Calculated properties

At the DFT-HSE06 level, CaTe5Zn4 (I-4m2, #119) shows a computed band gap Eg of 2.13 eV.
According to r2SCAN+rVV10, Mg3O6W (R-3, #148) has a formation energy of -2.81 eV/atom.
At the ensemble Monte Carlo (on r2SCAN's valleys corrected by HSE06) level, CdSe5Zn4 (I-4m2, #119) shows a percentage fall in electron velocity from its maximum on doubling the field of 31 %, a peak electron drift velocity of 1.81 10⁷ cm/s, a field E at which electron vd reaches 90% of v_max of 22 kV/cm, a μe along the field (Monte Carlo) of 910 cm2/V·s, an electron peak-velocity field of 28 kV/cm and an average electron energy at 100 kV/cm of 1.185 eV.
According to DFT-r2SCAN, GeHoRh (Pnma, #62) (remark: 4f moments left out) has a total magnetic moment per atom of 0.00 μ_B/atom.
At the r2SCAN+rVV10 with independent particles and HSE06's gap level, Al2SiTe (P-3m1, #164) shows a spread in the absorption edge across light polarizations of 0.88 eV, an ε∞ (IPA) of 10.31, a maximum theoretical power conversion efficiency (PCE) of a solar absorber layer 500 nm thick of 5.9 % and an optical absorption coefficient α at 589 nm of 5.10 per μm.
According to DFT-r2SCAN, wurtzite-stannite Cu2HgGeS4 (Pmn21) has a formation energy of -0.38 eV/atom.
According to r2SCAN, with independent particles, AuGaZr (P-6m2, #187) (gap: HSE06) has a film thickness required to reach an optical density of 3 at 193 nm of 44 nm, an optical constant n of the film at a wavelength of 193 nm of 1.65 and an imaginary refractive index k of the film at 193 nm of 2.45.
According to DFT-HSE06, BiLi2Na (Fm-3m, #225) has a computed smallest valence-to-conduction band separation at the same k-point of 1.13 eV.
At the DFT-HSE06 level, GeInTe (R-3m, #166) shows a Nv*K* (electrons, HSE06) of 0.9, a HSE06 electron effective mass along the lightest direction of 0.05 m_e, a HSE06 electron effective mass along the heaviest direction of 0.15 m_e, a HSE06 minimum direct CB1–CB2 splitting near the CBM of 1.59 eV, an assured electron Fermi-surface complexity factor Nv*K* at the HSE06 level of 0.9 and an assured electron density-of-states effective mass (HSE06) of 0.06 m_e.
At the DFT-r2SCAN level, MgMo2O4 (I-4m2, #119) shows a mass per unit volume of 6.23 g/cm³, a decomposition energy ΔEd (compound minus competing phases) of 154 meV atom⁻¹ and an E_coh of 5.58 eV/atom.
According to r2SCAN+rVV10, Ru2Al3 (I4/mmm) has a mass per unit volume of 6.99 g/cm³, a decomposition energy ΔEd (compound minus competing phases) of -19 meV atom⁻¹, an E_coh of 5.67 eV/atom and a total density of states (TDOS) at EF of 0.23 per eV per atom.
In experiments on Y3Al5O12 (Ia-3d), the shear modulus is 114 GPa (garnet) and the Young's modulus is 282 GPa (garnet, single crystal). According to DFT-r2SCAN, YAG (Y3Al5O12) (Ia-3d) has a shear modulus μ of 113 GPa and a Young modulus of 283 GPa.
At the r2SCAN+rVV10 level, Cs2Cu2Te4Ti (C222, #21) shows a shear modulus μ of 17 GPa and a Young modulus of 43 GPa.
According to r2SCAN+rVV10, BeCsDyTe3 (Cmcm, #63) has a shear modulus μ of 14 GPa and a Young modulus of 35 GPa.
According to DFT-r2SCAN, Co7Ge (Pmm2, #25) has a total magnetic moment per atom of 1.50 μ_B/atom.
At the optB86b-vdW level, Rb2Se3 (Cmc21, #36) shows a formation energy of -0.85 eV/atom.